DFT results

tetragonal Cs2RhF4Cl2 [I4/mmm], neutral native chlorine interstitial (Cl_i), 36-atom cell, from the pure elements
functional: HSE06
remark: doubtful: it includes the strain energy of another functional's geometry
E_form: 1.47 eV

monoclinic AcMnOTe2 [C2/m], neutral native actinium interstitial (Ac_i), 30-atom cell, from the pure elements
functional: PBEsol
remark: not the ground state
E_form: 1.41 eV

monoclinic Ge5Si2C [Cm], neutral lithium in an interstitial position (Li_i), 32-atom cell, from the pure elements
functional: GAM
remark: doubtful: it includes the strain energy of another functional's geometry
E_form: 0.93 eV

hexagonal Lu5Si3 [P63/mcm], neutral lutetium-site vacancy (V_Lu) (8-fold site), 32-atom cell, Lu-rich
functional: PET-OMat-S (machine-learned potential)
E_form: 2.06 eV

K2SrSnBr6 [R3], neutral Br vacancy (site 1 of 2), 30-atom cell, from the pure elements
functional: r2SCAN
E_form: 3.45 eV

orthorhombic ordered Cd0.8Zn0.2S0.8Te0.2 [Imm2], neutral sulfur-site vacancy (V_S) (site 3 of 4), 30-atom cell, from the pure elements
functional: r²SCAN+rVV10
E_form: 3.27 eV

monoclinic YAu8Al4 [C2/m], neutral carbon in an interstitial position (C_i), 26-atom cell, from the pure elements
functional: PBEsol
E_form: 3.08 eV

HfZr2N3 [P-6m2], neutral N vacancy (site 3 of 3), 48-atom cell, from the pure elements
functional: HSE06
remark: doubtful: it includes the strain energy of another functional's geometry
E_form: 3.51 eV

HfTiO4 [Pnc2], neutral O vacancy (next to 1 Hf and 2 Ti), 24-atom cell, from the pure elements
functional: MACE-MPA-0+D3(BJ) (machine-learned potential)
E_form: 5.79 eV

cubic HfZrMoIr [F-43m], neutral hafnium on the iridium site (Hf_Ir), 32-atom cell, from the pure elements
functional: AM05
remark: doubtful: it includes the strain energy of another functional's geometry
E_form: 1.67 eV

Hf3MoC2Si2 [P3m1], neutral Mo-on-Hf antisite (site 3 of 3), 32-atom cell, from the pure elements
functional: r2SCAN
E_form: 1.60 eV

tetragonal Au7AgGa2Sb2 [I4/mmm], neutral carbon in an interstitial position (C_i), 24-atom cell, from the pure elements
functional: r²SCAN+SOC
remark: doubtful: it includes the strain energy of another functional's geometry
E_form: 3.11 eV

monoclinic ordered Mg0.125Zn0.875O [Cm], neutral zinc-site vacancy (V_Zn) (site 6 of 7), 32-atom cell, from the pure elements
functional: r2SCAN
E_form: 6.07 eV

orthorhombic Ti2TaAl9 [Fmmm], neutral aluminum-site vacancy (V_Al) (site 2 of 4), 36-atom cell, from the pure elements
functional: HSE06
remark: doubtful: it includes the strain energy of another functional's geometry
E_form: 2.91 eV

monoclinic In5AlP6 [C2], neutral native phosphorus interstitial (P_i), 36-atom cell, from the pure elements
functional: PET-OMat-S (machine-learned potential)
E_form: 2.69 eV

monoclinic ordered Hg0.2Zn0.8S0.2Te0.8 [Cm], neutral native zinc interstitial (Zn_i), 30-atom cell, from the pure elements
functional: PET-MAD-S 1.6 (machine-learned potential)
E_form: 1.43 eV